r²SCAN + spin-orbit coupling gives mobile holes (h⁺) in monoclinic BaPtS2O8 (space group C2/m) (remark: The holes are so heavy that they may hop rather than move in bands, which the calculation assumes) an absolute Seebeck coefficient S(T = 600 K) at doping level N = 1e+18 cm⁻³ of 780 μV/K, an absolute Seebeck coefficient S(T = 600 K) at doping level N = 1e+19 cm⁻³ of 582 μV/K, an absolute Seebeck coefficient S(T = 600 K) at doping level N = 1e+20 cm⁻³ of 383 μV/K and an absolute Seebeck coefficient S(T = 600 K) at doping level N = 1e+21 cm⁻³ of 180 μV/K.
HSE06 + spin-orbit coupling predicts that electron transport in monoclinic BeMgS2 (space group Cm) has an absolute Seebeck coefficient S(T = 900 K) at doping level N = 1e+18 cm⁻³ of -638 μV/K, an absolute Seebeck coefficient S(T = 900 K) at doping level N = 1e+19 cm⁻³ of -440 μV/K, an absolute Seebeck coefficient S(T = 900 K) at doping level N = 1e+20 cm⁻³ of -246 μV/K and an absolute Seebeck coefficient S(T = 900 K) at doping level N = 1e+21 cm⁻³ of -85 μV/K.
r²SCAN + spin-orbit coupling gives cubic IrBiTe (space group P213) (remark: The undoped crystal's own electrons and holes change the coefficient by 10 μV/K or more up to 10¹⁸ per cm³ at 600 K and up to 10¹⁹ at 900 K, and the second set's often at heavier doping and lower temperature too. Those values hang on the gap, and on giving electrons and holes the same relaxation time. r2SCAN usually makes a gap too narrow. HSE06 gives these bands a gap of 0.86 eV) an undoped Seebeck coefficient at 300 K of 142 μV/K, an undoped Seebeck coefficient at 600 K of 89 μV/K and an undoped Seebeck coefficient at 900 K of 21 μV/K.
r2SCAN gives tetragonal Cu2ErGe2 (space group I4/mmm) a 1D u_rms(Er) at 0 K of 0.035 Å, a 1D u_rms(Cu) at 0 K of 0.046 Å and a 1D u_rms(Ge) at 0 K of 0.040 Å.
r2SCAN predicts that rhombohedral Nb4SnBa6O18 (space group R-3m) (at 600 K) has a cubic-to-harmonic force ratio in percent at classical thermal displacements of 22, a four-phonon scattering as a percentage of all scattering of heat-carrying phonons of 16 and a percent of lattice heat conduction due to interband phonon tunneling of 38.
r2SCAN gives rhombohedral ZnSe (space group R3m) a maximum longitudinal piezoelectric stress coefficient of 0.02 C m⁻², a longitudinal piezoelectric d constant maximised over direction of 0.3 pC/N, a largest shear piezoelectric strain coefficient of 0.6 pC/N, an absolute value of the hydrostatic piezoelectric charge coefficient of 0.2 pC/N, a highest longitudinal piezoelectric coefficient g of 3.6 mV m/N and a square of the maximum thickness-mode electromechanical coupling factor of 0.0 %.
r2SCAN predicts that orthorhombic Pb2Sb2O7 (space group Ima2) has an rms displacement of O along the a axis at 298 K of 0.096 Å, an RMS atomic displacement (O, b axis, 298 K) of 0.092 Å and a root mean square atomic displacement (O, ∥ c, 298 K) of 0.086 Å.
r²SCAN+rVV10 predicts that monoclinic Zn2HgSe3 (space group Cc) has a Hg-projected mean phonon frequency of 61 cm-1, a Zn-projected mean phonon frequency of 145 cm-1 and a Se-projected mean phonon frequency of 158 cm-1.